DFT results

According to rev-vdW-DF2, an atomically thin sheet of ordered ZrSe0.75Te1.25 in Pm (1 monolayer) has a work function of 5.04 eV. At the r2SCAN+rVV10+SOC level, the (11-20) surface of SrLaIr2Ga2 in P-3m1 (6.4 Å film) shows a work function of 3.42 eV.